Compound	Case	Functional	Remark	Result
H-covered Si(001)-2×1	reaction Si2H6(g) + H* → Si2H5* + H2(g) (exchange with a surface group; the molecule's Si atom gives one of its own H atoms to the leaving group, and takes the surface's) at a surface Ge atom next to Si, 2.36 nm² cell	RPBE//r2SCAN+rVV10	not checked against measurements	activation barrier (from the adsorbed state) 1.90 eV; transition-state energy (relative to the separated reactants) 2.29 eV; reverse barrier (from the adsorbed products) 2.18 eV; overall barrier (largest rise from any state to a later one, desorption included) 2.29 eV
H-covered 4H-SiC(0001) with bilayer steps, apart from the reacting sites	reaction Cl* + H* → HCl(g) (recombinative desorption) at an atom of a step's edge and a top atom bonded to it (C-Cl and Si-H), A = 2.62 nm² per surface cell	RPBE//r2SCAN+rVV10	r2SCAN+rVV10 missed its lab check on barriers; a higher saddle may lie on the way; a lower path may exist; other bonds change too; the saddle covers only part of the step; the surface rearranged as it relaxed	activation barrier 2.32 eV; overall barrier (largest rise from any state to a later one, desorption included) 3.37 eV
methylated a-SiO2 representing SiOCH, with surface densities of 2.8 nm⁻² for Si-CH3 and 1.4 nm⁻² for OH	reaction OH* + toluidine → C7H8N* + H2O (toluidine = p-toluidine), A = 1.45 nm² per cell	ωB97M-V//r2SCAN+rVV10	r2SCAN+rVV10 missed its lab check on barriers; one patch of a glass that a learned potential made; the slab may have a lower form	activation barrier (from the adsorbed state) 1.99 eV; transition-state energy (relative to the separated reactants) 0.89 eV
dimerized Si(100)-(2×1) with one terminal Si-H bond per dimer atom	etch step (*Si)2(*SiH)SiF + HF(g) → (*Si)2SiF2 + *SiH2 (HF breaking the Si-Si dimer bond; doped with P; P in place of a subsurface Si, two bonds from the site), simulation cell of 1.18 nm²	RPBE//r2SCAN+rVV10	r2SCAN+rVV10 missed its lab check on barriers; a state is metallic, and so sensitive to the k-mesh; for very heavy doping, and the dopant's effect is uncertain by about 0.1 eV	activation barrier (from the adsorbed state) 1.50 eV; transition-state energy (relative to the separated reactants) 1.44 eV; reverse barrier 2.25 eV
bare W(110)	reaction butanal → C4H7O* + H* (by C-H scission), 1.13 nm² cell	optB88-vdW//r2SCAN+rVV10	r2SCAN+rVV10 missed its lab check on barriers	activation barrier (from the adsorbed state) 0.36 eV; transition-state energy (relative to the separated reactants) -1.90 eV
amorphous Si3N4 with 4.3 NH2 and 4.3 NH per nm², carrying the product of Mo(C6H6)2 → Mo(C6H6)* + C6H6	reaction Mo(C6H6)* + H2 → MoH(C6H6·H)*, 1.16 nm² cell	r2SCAN+rVV10	not checked against measurements; a lower path may exist; includes a rearrangement of the surface; its edge-sharing tetrahedra may be unusually reactive; one patch of a glass that a learned potential made; the adsorbed molecule has a nearly broken bond; the precursor's own reaction is doubtful; the slab has a lower form	activation barrier (from the adsorbed state) 0.88 eV
clean Mo(110) surface	reaction BuPO3H2 → PC4H11O2* + O* (BuPO3H2 = butylphosphonic acid), A = 1.12 nm² per cell	r2SCAN+rVV10	this method missed its lab check on barriers	activation barrier (from the adsorbed state) 0.86 eV; transition-state energy (relative to the separated reactants) -1.16 eV
SiOCN glass (H atomic fraction 11%, model stoichiometry Si40O40N18C10H14)	reaction Si-O + NH3 → Si-NH2 + H-O of one molecule with one Si-O bond, at one 1.68 Å bond picked for a low transition state, with the attacked Si bonded to 2 O, 1 N and 1 C, and the leaving O to 2 Si at an angle of 153° to the bond	PBE0-D3(BJ) on r2SCAN+rVV10 geometries	barely checked against measurements; the glass is a bond-switching model; other bonds change too; probably about 0.2 eV too low, to judge by coupled cluster on molecules; the highest of 2 saddles; includes the molecule's move from another atom, where it may react more easily	activation barrier (from the molecule's lowest state beside the bond) 0.87 eV
H-terminated Ge(001)-(2×1) under −1.5% biaxial strain	reaction H* + H* → H2(g) (recombinative desorption) at the two atoms of one dimer (Ge-H and Ge-H), A = 2.48 nm² per surface cell	rev-vdW-DF2//r2SCAN+rVV10	r2SCAN+rVV10 missed its lab check on barriers	activation barrier 1.88 eV; reverse barrier (from the adsorbed products) 0.98 eV
H-covered GaN(000-1)	reaction GaCH3(g) + H* → GaH(CH3)* (insertion in a surface bond) at a surface N atom, H on three top atoms in four, 1.05 nm² cell	RPBE//r2SCAN+rVV10	not checked against measurements	activation barrier (from the adsorbed state) 1.07 eV; transition-state energy (relative to the separated reactants) 0.60 eV; reverse barrier 1.17 eV
hydroxylated β-Ga2O3(010), with 5.8 terminal OH and 5.8 bridging OH per nm²	reaction O-H* + MoO2Cl2 → O-MoO2Cl* + HCl (first ligand exchange), 1.37 nm² cell	rev-vdW-DF2//r2SCAN+rVV10	r2SCAN+rVV10 missed its lab check on barriers; a higher saddle may lie on the way	activation barrier (from the adsorbed state) 0.86 eV; transition-state energy (relative to the separated reactants) -0.45 eV; reverse barrier (from the adsorbed products) 0.59 eV
Cu(100) with 1.0 I per nm² on its terrace	etch step *Cu + *I → CuI(g) (the Cu is an adatom, and takes I from the terrace), 1.01 nm² cell	RPBE//r2SCAN+rVV10	not checked against measurements; a higher saddle may lie on the way	activation barrier 0.12 eV; reverse barrier (from the adsorbed products) 0.05 eV; overall barrier (largest rise from any state to a later one, desorption included) 2.08 eV
adsorbate-free Ge(001)-(2×1)	reaction B (second layer) + Ge (top layer) → B (top layer) + Ge (second layer) (direct exchange between the top two layers; the two bonded atoms swap places directly, with no adatom or vacancy to help), A = 2.56 nm² per surface cell	HSE06-D3(BJ)//r2SCAN+rVV10	not checked against measurements; a bare dimer is flat rather than buckled in some state	activation barrier 2.23 eV; reverse barrier 1.96 eV
bare (001) face of tetragonal-phase SrTiO3, terminated by a TiO2 plane	etch step *OH + *OH → *O + H2O(g) (H2O forming from OH and a neighbouring OH; once the site has reacted with 2 HF), surface area of 1.21 nm² per cell	ωB97M-V//r2SCAN+rVV10	not checked against measurements; the initial surface may have a lower form	activation barrier 1.02 eV; reverse barrier (from the adsorbed products) 0.17 eV; overall barrier (largest rise from any state to a later one, desorption included) 1.38 eV
hydroxylated monoclinic ZrO2(-111) facet bearing 4.5 bridging OH groups per square nanometer	reaction O-H* + HfCp2Me2 → O-Hf(C5H5)2Me* + CH4 (HfCp2Me2 = bis(cyclopentadienyl)dimethylhafnium), A = 1.33 nm² per cell	optB88-vdW//r2SCAN+rVV10	r2SCAN+rVV10 missed its lab check on barriers; includes a rearrangement of the surface	activation barrier (from the adsorbed state) 0.45 eV
clean Si(001)-2×1, with one As atom just under the site	reaction AsH3(g) → AsH2* + H* (dissociative adsorption) at the two atoms of one dimer (bare Si and bare Si), 2.36 nm² cell	RPBE//r2SCAN+rVV10	r2SCAN+rVV10 missed its lab check on barriers; its electronic state is in doubt	activation barrier (from the adsorbed state) 0.59 eV; reverse barrier 1.91 eV